- Cl/Si(100)-(2×1) (two Cl per dimer, one on each atom), one impact of a neutral 75 eV Ar atom, 0° incidence (along the normal), aimed 0.1 Å from the top Si atom, passing an Cl 1.9 Å above the top at 0.75 Å and an Si at the top at 0.10 Å, slab temperature 0 K, at the time the force on the projectile peaks: r²SCAN (remark: not checked against measurements; one trajectory, not a mean) potential energy (relative to the slab at rest and the projectile far away) 26.18 eV